## interstitially incorporated O close to where the SiO$_{2}$ film meets the 4H-SiC(11$\bar{2}$0) substrate, d = 1.0 Å from interface 2 into a-SiO$_{2}$, bonding: 2 Si (q = +2), 2 Si (q = -2)
HSE06 hybrid DFT results
remark: one site in one model; its rebonding leaves an atom further out short of a bond; this method missed its lab check
transition level above valence band of 4H-SiC (0/-2): 2.50 eV
transition level below conduction band of 4H-SiC (0/-2): 0.64 eV
transition level above valence band of amorphous SiO2 (0/-2): 4.63 eV
transition level below conduction band of amorphous SiO2 (0/-2): 2.84 eV